* NbWCo6 (P-6m2), neutral Co vacancy (site 2 of 2), 24-atom cell, from the pure elements: BEEF-vdW (remark: doubtful: it includes the strain energy of another functional's geometry) formation energy E_f 1.7 eV
* Mg₂Hf₂Zr (I4/mmm): PBEsol electronic density of states near the Fermi level (within about 0.4 eV) 0.759 states/eV per atom
* SrBi₂Al₂O₇ (R32), Pb atom occupying a Bi lattice site (Pb_Bi), 1 in 8: optB88-vdW M_tot per cell 1 μB, largest local spin magnetic moment μ_spin 0.295 μB
* Cu₃SbTe₄ (Pmn2₁), Sn atom occupying a Sb lattice site (Sn_Sb), 1 in 4: r2SCAN electronic density of states near the Fermi level (within about 0.4 eV) 0.351 states/eV per atom
* AgCu(100) surface (P4/nmm), 8.5 Å film: vdW-DF-C09 electronic density of states near the Fermi level (within about 0.2 eV) 0.304 states/eV per atom
* Cd₃ZnS₄ (R3m), In atom occupying a Zn lattice site (In_Zn), 1 in 4: HSE06 (remark: doubtful) substitution energy 1.4 eV
* Ag₂AlBO₄(100) surface (I4̄), 7.2 Å film: r2SCAN computed minimum vertical band gap 1.819 eV
* CdSiP2 (I-42d), Cr substituting for Cd, 1 in 10: HSE06 computed widest band gap in the vicinity of the Fermi level 1.734 eV, computed energy gap between occupied and unoccupied states 1.734 eV, M_tot per cell 4 μB, largest local spin magnetic moment μ_spin 3.557 μB [expt.: undoped CdSiP2 (chalcopyrite, I-42d): band gap = 2.2 eV (0 K)]
* Sc₅CO₅ (C2/m): AM05 computed bandgap energy 0.0 eV
* Hf₃Ir₂RhAl₃ (P6̄2m): r2SCAN+rVV10 volume 17 Å³/atom
* Mg₃PdGa₂Al₃(101̄0) surface (P6̄2m), 17.8 Å film: PBEsol electronic density of states near the Fermi level (within about 0.2 eV) 0.387 states/eV per atom
* KZnP, (112̄0)-oriented film, about 8 Å thick: PBEsol+D3(BJ) electron affinity 2.4 eV
* MnHfSb₂(101̄0) surface (P3̄m1), 10.3 Å film: r2SCAN computed bandgap energy 0.0 eV
* Rh4CuZnGa2 (P4/mmm), neutral Zn-on-Rh antisite, 32-atom cell: HSE12 electronic density of states near the Fermi level (within about 0.4 eV) 0.263 states/eV per atom
* Mg₅Zn₂In (Fmmm), Au atom occupying an In lattice site (Au_In), 1 in 4: r2SCAN+SOC electronic density of states near the Fermi level (within about 0.4 eV) 0.334 states/eV per atom
* AuAl (P6̄m2), Ge atom occupying an Al lattice site (Ge_Al), 1 in 12: r2SCAN length of lattice vector a 3.941 Å, c-axis lattice parameter 2.782 Å, average bond length at the dopant site (8 nearest neighbors) 2.728 Å, change in cell volume per atom 0.739 %
* Al₂GeSiO₇ (Cc), neutral O vacancy (V_O) (site 4 of 7), 44-atom cell: HSE06 average outward displacement of the defect's nearest neighbors -0.088 Å, largest atomic shift in the host crystal 0.334 Å
* MnFe₃ (P6₃/mmc): TM electronic density of states near the Fermi level (within about 0.2 eV) 0.942 states/eV per atom, spin polarization near the Fermi level -64.16 %, largest local spin magnetic moment μ_spin 3.548 μB
* Sr₂AuZn₅ (P2₁/m), Li atom occupying an Au lattice site (Li_Au), 1 in 4: r2SCAN substitution energy 1.6 eV
* MoInO₄ (C2/c): PBEsol+DMFT largest long-lived d-shell local moment in the paramagnetic state 0.674 μB, instantaneous d-shell moment (maximum over sites) 1.625 μB, effective mass enhancement 2.317
* LaNiCu₁₁ (P1̄), neutral Cu vacancy (V_Cu) (next to 12 Cu, 1 La and 1 Ni), 26-atom cell, from the pure elements: PET-OMat-S (machine-learned potential) formation energy E_f 0.9 eV
* TaSnSe4 (C2/m), sheet, 3 layers: r2SCAN+D3(BJ) energy of cleavage 0.4 J m⁻²
* SrAgBiSe₃(010) surface (P2₁/m), 10.4 Å film: HISS+SOC ionization potential 6.0 eV
* Au₇Bi (Fm3̄m), Sn atom occupying a Bi lattice site (Sn_Bi), 1 in 4: r2SCAN length of lattice vector a 8.438 Å, average bond length at the dopant site (12 nearest neighbors) 2.934 Å, change in cell volume per atom -1.080 %
* LaSc₂Ga₄ (Immm): WC electronic density of states near the Fermi level (within about 0.2 eV) 0.630 states/eV per atom
* MoRu3Al2 (P4/mmm), (110) surface, 4.2 Å film: HSEsol (remark: doubtful: it includes the strain energy of another functional's geometry) E_surf 2.9 J m⁻²
* ZrV₂O₇ (Pa3̄), Ga atom occupying a Zr lattice site (Ga_Zr), 1 in 4: r2SCAN length of lattice vector a 8.814 Å, average bond length at the dopant site (6 nearest neighbors) 1.946 Å, change in cell volume per atom -3.307 %
* Y₂ZnIn(110) surface (Fm3̄m), 12.8 Å film: WC (remark: doubtful: it includes the strain energy of another functional's geometry) E_surf 1.1 J m⁻²
* stannite Cu₂HgSnTe₄, Mn atom occupying a Cu lattice site (Mn_Cu), 1 in 8: OFR2 (remark: doubtful: the moment doesn't fit the electron count, so bands are partly filled on this k-mesh) M_tot per cell 4.742 μB, largest local spin magnetic moment μ_spin 4.202 μB
* La8Bi2AsP3Te2 (C2/m): PBEsol bulk modulus B0 67 GPa
* MnFe₂Ge (I4/mmm): PBEsol polycrystalline longitudinal elastic wave velocity vl 6.039 km/s, speed of sound (shear waves, polycrystal) 2.647 km/s, θD from elastic constants 399.4 K
* LaCo2 (P6/mmm), (11-20) surface, 7.8 Å film: HISS (remark: doubtful: the cells may be in different spin or electronic states, so their differences needn't come from the stated change) net magnetic moment μ 1.0 μ_B/atom